Hf₇Ti₅N₁₆ in Pm
functional: LDA
remark: doubtful
effective mass of electrons: 1.21 m_e

AuAg₅Zn₆ in Cmmm
functional: HSE06
computed energy band gap: 0.00 eV